Ag$_2$SrSe$_2$ [I4/mmm] / PBEsol / shear modulus (Hill average): 19.68 GPa / Young's modulus (Hill average): 53.29 GPa / elastic constant C11: 101.5 GPa / elastic constant C12: 37.98 GPa / elastic constant C13: 40.85 GPa
Ga$_2$NbTi$_3$N$_2$ [P3m1] / MACE-MPA-0 (machine-learned potential) / shear modulus (Hill average): 95.50 GPa / Young's modulus (Hill average): 239.3 GPa / elastic constant C11: 275.5 GPa / elastic constant C12: 90.93 GPa / elastic constant C13: 107.6 GPa / elastic constant C33: 291.6 GPa
InZn$_2$Nb$_3$ [P4/mmm] / MACE-MPA-0 (machine-learned potential) / shear modulus (Hill average): 60.45 GPa / Young's modulus (Hill average): 160.0 GPa / elastic constant C11: 248.4 GPa / elastic constant C12: 112.8 GPa / elastic constant C13: 121.1 GPa / elastic constant C33: 173.8 GPa
AlIn$_7$Sb$_8$ [R3m] / PBEsol / shear modulus (Hill average): 21.25 GPa / Young's modulus (Hill average): 54.87 GPa / elastic constant C11: 75.93 GPa / elastic constant C12: 29.93 GPa / elastic constant C13: 25.28 GPa / elastic constant C33: 80.98 GPa
MgBa$_2$SeO$_6$ [Fm$\bar{3}$m] / PBEsol / shear modulus (Hill average): 80.04 GPa / Young's modulus (Hill average): 198.8 GPa / elastic constant C11: 201.1 GPa / elastic constant C12: 91.99 GPa / elastic constant C44: 103.5 GPa
Ti$_2$ZrHfGe$_2$Si$_6$ [C2] / PET-MAD-S 1.6 (machine-learned potential) / shear modulus (Hill average): 85.12 GPa / Young's modulus (Hill average): 207.0 GPa / highest zone-centre vibration of the computed cell: 378.7 cm⁻¹ / energy of mixing from HfTiGeSi3 and ZrTiGeSi3 in the C2 structure: -0.267 meV/atom / Poisson's ratio (Hill average): 0.216 / longitudinal speed of sound in a polycrystal: 6.255 km/s
ZrBi$_2$PbO$_6$ [R3] / MACE-MPA-0 (machine-learned potential) / shear modulus (Hill average): 10.70 GPa / Young's modulus (Hill average): 30.11 GPa / elastic constant C11: 101.3 GPa / elastic constant C12: 79.63 GPa / elastic constant C13: 27.86 GPa / elastic constant C33: 59.22 GPa
Sr$_3$BaAsSbBr$_2$ [Pm] / PET-MAD-S 1.6 (machine-learned potential) / shear modulus (Hill average): 16.53 GPa / Young's modulus (Hill average): 40.93 GPa / highest zone-centre vibration of the computed cell: 160.3 cm⁻¹ / energy of mixing from Sr4AsSbBr2 and Ba4AsSbBr2 in the P2/m structure: -0.558 meV/atom / Poisson's ratio (Hill average): 0.238 / longitudinal speed of sound in a polycrystal: 3.343 km/s
MgHg$_2$Te$_3$ [Imm2] / PBEsol / shear modulus (Hill average): 12.93 GPa / Young's modulus (Hill average): 34.99 GPa / Poisson's ratio (Hill average): 0.353 / longitudinal speed of sound in a polycrystal: 2.942 km/s / transverse speed of sound in a polycrystal: 1.404 km/s
VNb$_5$C$_6$ [P$\bar{3}$m1] / PET-OMat-S (machine-learned potential) / shear modulus (Hill average): 163.7 GPa / Young's modulus (Hill average): 412.3 GPa / elastic constant C11: 490.1 GPa / elastic constant C12: 169.6 GPa / elastic constant C13: 195.5 GPa / elastic constant C33: 469.5 GPa
Au7Ge [Fm-3m] / MACE-MPA-0 (machine-learned potential) / shear modulus (Hill average): 8.41 GPa / Young's modulus (Hill average): 24.64 GPa / elastic constant C11: 125.3 GPa / elastic constant C12: 114.5 GPa / elastic constant C44: 11.36 GPa / Poisson's ratio (Hill average): 0.465
NbCaNO$_2$ [P4mm] / MACE-MPA-0 (machine-learned potential) / shear modulus (Hill average): 45.82 GPa / Young's modulus (Hill average): 119.5 GPa / elastic constant C11: 206.0 GPa / elastic constant C12: 59.18 GPa / elastic constant C13: 83.29 GPa / elastic constant C33: 99.86 GPa
Bi4AsPSe3S [Cm] / PBEsol / shear modulus (Hill average): 21.87 GPa / Young's modulus (Hill average): 55.35 GPa / highest zone-centre vibration of the computed cell: 339.5 cm⁻¹ / energy of mixing from Bi4As2Se3S and Bi4P2Se3S in the Cm structure: 3.816 meV/atom / Poisson's ratio (Hill average): 0.266 / longitudinal speed of sound in a polycrystal: 2.971 km/s
Al$_2$GaP$_3$ [Immm] / PET-OMAD-S (machine-learned potential) / shear modulus (Hill average): 39.63 GPa / Young's modulus (Hill average): 105.4 GPa / Poisson's ratio (Hill average): 0.330 / longitudinal speed of sound in a polycrystal: 6.476 km/s / transverse speed of sound in a polycrystal: 3.259 km/s / elastic Debye temperature: 431.2 K
Ga2B2As3Sb [R3m] / LDA / shear modulus (Hill average): 63.30 GPa / Young's modulus (Hill average): 154.3 GPa / elastic constant C11: 178.2 GPa / elastic constant C12: 45.77 GPa / elastic constant C13: 39.91 GPa / elastic constant C33: 217.0 GPa
Rh$_3$Co$_3$Nb$_2$ [Fmmm] / PET-OMat-S (machine-learned potential) / shear modulus (Hill average): 129.9 GPa / Young's modulus (Hill average): 324.8 GPa / highest zone-centre vibration of the computed cell: 255.5 cm⁻¹ / energy of mixing from NbRh3 and NbCo3 in the Pm-3m structure: 22.06 meV/atom / Poisson's ratio (Hill average): 0.250 / longitudinal speed of sound in a polycrystal: 6.166 km/s